First-principles data

compound; space group; system; method; net spin moment of the cell [μB]; largest spin moment on one atom [μB]
caesium tetrachloroaluminate; Pnma; S_Cl center (site 1 of 3), 1 in 32; PBEsol+D3(BJ); 1; 0.788